Computed values

Co₃PO₈ (R3̄m, #166) (under 20 GPa) was studied in DFT (LDA), where its average DOS within approximately ±0.4 eV of the Fermi level equals 0.693 states/eV per atom, its near-EF spin polarization equals -54.03 % and its highest spin magnetic moment among all atomic sites equals 0.502 Bohr magnetons. EuOH (R3̄m, #166) was studied in DFT-PBEsol, where its density ρ equals 7.080 g/cm³, its average nearest-neighbor distance equals 2.301 angstrom, its lattice parameter a equals 3.823 angstrom, its cell parameter along the c axis equals 18.79 angstrom and its mean H-site bond distance (CN = 10) equals 2.551 angstrom.